amorphous SiO2 with 4.1 OH per nm², Mo(CO)6 adsorbed on a full inhibitor layer of trimethoxy(propyl)silane (bound by Si(nPr)(OMe)3 + H* → SiC5H13O2* + CH4O; 2.8 per nm²), 1.45 nm² cell by HSE06-D3(BJ)//r2SCAN+rVV10 (remark: not checked against measurements; one patch of a glass that a learned potential made; the slab has a lower form) -> ΔE_ads for the molecularly adsorbed state (negative = stable) -0.52 eV